First-principles data

At the PBE0-D3(BJ) level, gaseous AuMe(C2Me2) (C2Me2: 2-butyne) shows a minimum Au-C distance from the central atom to a ligand of 2.033 Å, a maximum Au-C distance between the central atom and its ligands of 2.216 Å, an IAO charge on the central Au of 0.40 e and an atoms-in-molecules (AIM) charge of the central Au atom of 0.10 e.

At the ωB97X-D3(BJ) level, gaseous AuMe(CO)⁻ (doublet, anion of: carbonyl(methyl)gold) shows a distance from the Au centre to the nearest ligand C atom of 2.048 Å, a longest center-to-ligand Au–C distance of 2.095 Å and a C–Au–C angle of 176 °.